Computed values

B on C's site next to a vacancy of C in 3C-SiC (F-43m) (3C polytype, charge 0, spin 1/2, about Cs symmetry, nucleus: C with 4 Si at 1.86 to 1.89 Å, 3.56 Å from the atom with the most spin, mean of 2 alike) was studied in DFT-HSE06, where its smallest-magnitude principal component of the carbon-13 HFC tensor equals 13.0 MHz, its A(¹³C) principal value (second largest in magnitude) equals 13.0 MHz, its ¹³C hyperfine tensor eigenvalue with the largest absolute value equals 22.4 MHz and its part of the ¹³C hyperfine constant a_iso due to core-electron spin polarization equals -2.92 MHz.